isolated Al adatom on single-layer WS2 | HSE06//r2SCAN+rVV10 (remark: the same calculation in r2SCAN+rVV10 missed its lab check on barriers; the program warned about an electronic state) | lowest-barrier direction's hop activation energy 0.126 eV